Simulation summary

Crystal & System & Theory & Remark & Thermochemical reaction threshold ΔE(0 K) [eV] \\
\hline
gas-phase dissociative electron attachment e⁻ + MoCl5(NHMe) → MoCl4(NHMe)⁻ + Cl & - & ωB97M-V//ωB97X-D3(BJ) & not checked against measurements; far from the other functionals & -2.86 \\
polar dissociation of an isolated SiFI3 molecule to SiI3⁺ and F⁻ by electron impact & - & r²SCAN-D4//ωB97X-D3(BJ) & not checked against measurements & 10.00 \\
polar dissociation of an isolated TiCl(NH2) molecule to Ti(NH2)⁺ and Cl⁻ by electron impact & - & ωB97M-V//ωB97X-D3(BJ) & not checked against measurements & 7.66 \\
gas-phase dissociative electron attachment e⁻ + Ru(allyl)Br → Ru(allyl) + Br⁻ & - & PBE0-D3(BJ)//ωB97X-D3(BJ) & not checked against measurements & 0.43 \\
the gas-phase dissociative ionization e⁻ + CoCp(CNMe) → CoCp⁺ + CNMe + 2 e⁻ & CNMe: methyl isocyanide & ωB97M-V//ωB97X-D3(BJ) & not checked against measurements & 8.57 \\
gas-phase ion-pair formation e⁻ + WO2Me → W(O)Me⁺ + O⁻ + e⁻ & - & r²SCAN-D4//ωB97X-D3(BJ) & not checked against measurements & 13.65 \\
gas-phase dissociative attachment (e + Co(CO)(NO)(PH3) → PH3 + Co(CO)(NO)⁻) & - & CCSD(T)//ωB97X-D3(BJ) & not checked against measurements; some of this molecule's thresholds have a large triples correction & -0.14 \\
dissociative ionization of gaseous IrH(PF3)3 to IrH(PF3)2⁺ + PF3 + 2e⁻ by electron impact & - & PBE0-D3(BJ)//ωB97X-D3(BJ) & not checked against measurements & 10.20 \\
fragmentation of a free SiI molecule into the Si⁻ anion and atomic iodine upon electron capture & - & r²SCAN-D4//ωB97X-D3(BJ) & not checked against measurements & 1.61 \\
gas-phase dissociative electron attachment e⁻ + TaCl4(NMe2) → TaCl4⁻ + NMe2 & - & B2GP-PLYP-D3(BJ)//ωB97X-D3(BJ) & not checked against measurements; a ground state's spin is unsure & 1.72 \\
FeF(CO) + F⁻ channel of DEA to gaseous FeF2(CO) & - & CCSD(T)//ωB97X-D3(BJ) & not checked against measurements & 1.66 \\
dissociative ionization of gaseous TiCl4(NH3) to TiCl4⁺ + NH3 + 2e⁻ by electron impact & - & B2GP-PLYP-D3(BJ)//ωB97X-D3(BJ) & not checked against measurements & 11.93 \\
reaction H2S2(g) + e⁻ → SH⁺(g) + SH(g) + 2e⁻ & parent molecule: disulfane & B2GP-PLYP-D3(BJ)//ωB97X-D3(BJ) & not checked against measurements & 12.85 \\
the gas-phase dissociative ionization e⁻ + RhOBr → RhBr + O⁺ + 2 e⁻ & - & CCSD(T)//ωB97X-D3(BJ) & not checked against measurements; a large triples correction & 17.41 \\
VCl2 + O⁻ channel of DEA to gaseous VOCl2 & - & r²SCAN-D4//ωB97X-D3(BJ) & not checked against measurements & 4.75 \\
polar dissociation of an isolated MoHF3 molecule to MoF3⁺ and H⁻ by electron impact & - & CCSD(T)//ωB97X-D3(BJ) & not checked against measurements & 11.27 \\